A Pt substitutional on Ti in rutile (TiO₂) (charge -1, spin 1/2, about D2h symmetry, nucleus: Ti with 6 O at 1.88 to 1.99 Å, 3.58 Å from the atom with the most spin, mean of 4 alike) was studied in r2SCAN on HSE06 geometries (remark: hardly checked against measurements for such a metal; much of the isotropic part may be the PAW potential's error; the orbital term is left out, and may be large; in a test radical the isotropic part was over 25% off the all-electron value), where its ⁴⁷Ti Fermi contact term a_iso equals 2.66 MHz.